With mBJ, we obtain for SiC (Pnnm) a computed smallest direct gap of 2.017 eV. Experiment gives SiC (3C, F-43m) a smallest direct gap of 6.0 eV (298 K).